DFT results

With r2SCAN+rVV10 with HSE06 band edges, we obtain for a gallium antisite on the silver site (Ga(Ag)) in Ag2AlGaSe4 (space group I-4, #82) (2a site at (0, 0, 0)) (remark: further charges may be stable) a transition level above valence band (+2/+1) of 1.01 eV, a transition level below conduction band (+2/+1) of 0.87 eV, a transition level above valence band (+1/0) of 1.10 eV and a transition level below conduction band (+1/0) of 0.78 eV.
Calculations on a phosphorus atom occupying a carbon lattice site (P(C)) in antifluorite diberyllium carbide with r2SCAN with HSE06 band edges yield a transition level above valence band (+1/0) of 1.89 eV and a transition level below conduction band (+1/0) of 0.02 eV.
Calculations on a phosphorus atom occupying a silicon lattice site (P(Si)) in Ag2HgS4Si (space group Pmn2_1, #31) with hybrid DFT (HSE06) yield a transition level above valence band (+1/0) of 1.64 eV and a transition level below conduction band (+1/0) of 0.02 eV.
With DD-RSH-CAM, we obtain for O on N's site in SrC2O2N2 (space group R3c) (site 18b at 0.04 0.13 0.38) a transition level above valence band (+1/-1) of 5.16 eV and a transition level below conduction band (+1/-1) of 2.12 eV.
With DFT (r2SCAN), we obtain for O on N's site next to Ti on Al's site in wurtzite AlN (space group P63mc) (remark: at or just beyond a band edge in HSE06) a transition level above valence band (-1/-2) of 5.05 eV.
Calculations on a niobium vacancy (V(Nb)) in Cl19LiNb6 (space group Pmma, #51) (4j site at (0.19, 0.5, 0.28)) with r2SCAN+rVV10 with HSE06 band edges (remark: further charges may be stable) yield a transition level above valence band (0/-1) of 1.09 eV and a transition level below conduction band (0/-1) of 0.59 eV.
Calculations on interstitial H in tetragonal YNbO4 (space group I41/a) with r2SCAN with HSE06 band edges yield a transition level above valence band (+1/-1) of 4.04 eV and a transition level below conduction band (+1/-1) of 1.41 eV.
With r2SCAN with HSE06 band edges, we obtain for an aluminum atom occupying a silicon lattice site (Al(Si)) in hafnon (hafnium orthosilicate) (remark: further charges may be stable) a transition level above valence band (0/-1) of 1.15 eV and a transition level below conduction band (0/-1) of 6.09 eV.
Calculations on Be on B's site next to a vacancy of B in BN (space group F-43m) with DFT (r2SCAN) (remark: Be_B–v_B(-3) may not be converged; Be_B–v_B can rearrange into a lower defect) yield a transition level above valence band (-2/-3) of 2.87 eV.
Calculations on a cobalt antisite on the yttrium site (Co(Y)) in yttrium orthocobaltite (space group Pnma, #62) with r2SCAN with HSE06 band edges (remark: further charges may be stable) yield a transition level above valence band (0/-1) of 2.11 eV and a transition level below conduction band (0/-1) of 1.06 eV.
With hybrid DFT (HSE06), we obtain for Mg on Hf's site next to Ta on Hf's site in monoclinic HfO2 (space group P21/c) (remark: the host may rearrange around Mg_Hf–Ta_Hf(+1)) a transition level above valence band (+1/-1) of 1.12 eV and a transition level below conduction band (+1/-1) of 4.57 eV.
Calculations on an oxygen–sulfur defect pair (O(i)–S(O)) in β-gallia with PBE0 (remark: S_O–O_i(+4) can rearrange into a lower defect; S_O–O_i(+4) may not be converged; S_O–O_i(+2) has rearranged away from the named sites; the host may rearrange around S_O–O_i(+4)) yield a transition level above valence band (+4/+2) of 0.72 eV.
With hybrid DFT (HSE06), we obtain for a magnesium atom occupying a neodymium lattice site (Mg(Nd)) in BrMoNdO4 (space group P-1, #2) (2i position, fractional coordinates 0.14, 0.13, 0.73) (remark: further charges may be stable; 4f levels left out) a transition level above valence band (+1/0) of 0.74 eV, a transition level below conduction band (+1/0) of 2.32 eV, a transition level above valence band (0/-1) of 0.89 eV and a transition level below conduction band (0/-1) of 2.17 eV.
Calculations on interstitial H in Ca3VN3 (space group Cmcm) with DD-RSH-CAM yield a transition level above valence band (+1/0) of 1.18 eV and a transition level below conduction band (+1/0) of 1.14 eV.
Calculations on a zinc antisite on the barium site (Zn(Ba)) in Ba2N2Zn (space group I4/mmm, #139) with hybrid DFT (HSE06) yield a transition level above valence band (+2/0) of 0.21 eV and a transition level below conduction band (+2/0) of 1.07 eV.
Calculations on a tin–silicon defect pair (Sn(In)–Si(In)) in zinc-blende indium(III) phosphide (space group F-43m, #216) with DFT (r2SCAN) (remark: at or just beyond a band edge in HSE06) yield a transition level above valence band (+2/+1) of 1.10 eV.